Task: estimate the r2SCAN result for Au₂TlRbI₄ (I222).
Answer: formation energy -0.79 eV per atom

Q: What does HSE06+D3 give for Hf2Zr2S7Se (P3m1) (+2% uniaxial strain along [0001])?
A: The lattice constant a is 3.651 Å, the lattice constant c is 24.72 Å, the density is 4.904 g/cm³, the mean distance to the nearest neighbour is 2.555 Å, the shortest distance from Zr to its first shell of neighbours is 2.541 Å and the longest distance from Zr to its first shell of neighbours is 2.672 Å.

Q: What does HSE06 give for ordered Mg₀.₂₅Cd₀.₇₅Te (I-42m) (+0.75% (110) biaxial strain)?
A: The electron effective mass is 0.12 electron masses.

Task: estimate the mBEEF result for ordered Cd₀.₂₅Zn₀.₇₅Se₀.₅Te₀.₅ (R3m) (remark: doubtful: it includes the strain energy of another functional's geometry).
Answer: formation energy -0.26 eV per atom

Q: What does MACE-MPA-0 (machine-learned potential) give for Nb₂Mg₂O₇ (C2/m)?
A: The shear modulus (Hill average) is 33.25 GPa, the Young's modulus (Hill average) is 89.71 GPa, the Poisson's ratio (Hill average) is 0.349, the longitudinal speed of sound in a polycrystal is 6.204 km/s, the transverse speed of sound in a polycrystal is 2.987 km/s and the elastic Debye temperature is 414.5 K.

Task: estimate the HSE06 result for SmRbO₂ (R-3m) (uniaxial strain ∥ [0001]: -0.75%).
Answer: largest spin moment on one atom 5.003 μB

Task: estimate the LDA result for Hf₂NbSe₂Te₄ (P3m1) (lattice fixed to that of NbMo₂Se₂Te₄).
Answer: density of states within about 0.2 eV of the Fermi level 0.850 states/eV per atom

Task: estimate the M06-SX result for AlGa₆Hg (P4/mmm) (at a pressure of 10 GPa) (remark: doubtful).
Answer: density of states within about 0.2 eV of the Fermi level 0.250 states/eV per atom

Task: estimate the HSE06 result for FeCoPd4 (P21/m).
Answer: density of states within about 0.4 eV of the Fermi level 0.374 states/eV per atom, spin polarisation near the Fermi level -36.30 % and largest spin moment on one atom 3.648 μB

Task: estimate the SevenNet-0 (machine-learned potential) result for Co₃Fe₂Ni₂ (R3m).
Answer: volume 11.0 Å³ per atom

Task: estimate the HISS result for Cr2O3 (Immm) (spins up-up-down).
Answer: computed band gap 4.71 eV
Experiment gives Cr2O3 (R-3c) a band gap of 3.3 eV (mostly optical).

Q: What does MACE-MPA-0 (machine-learned potential) give for InHgAs (C2/m) (uniaxial strain ∥ [001]: +2.4%)?
A: The volume is 25.9 Å³ per atom.

Q: What does PBEsol give for CuCNSe (P6₃mc)?
A: The formation energy is 0.29 eV per atom.

Task: estimate the HSE06+D3(BJ) result for Ga7AlTe8 (P3m1).
Answer: formation energy -0.40 eV per atom

Task: estimate the HSE06+D3(BJ) result for C₂₃H₁₂F₃NO₆S₄ (P-1).
Answer: electron effective mass 4.87 electron masses

Q: What does PET-OMAD-S+D3(BJ) (machine-learned potential) give for MgCu₂I₄ (Cmmm) (remark: without LO-TO splitting)?
A: The highest zone-center phonon is 259 cm⁻¹.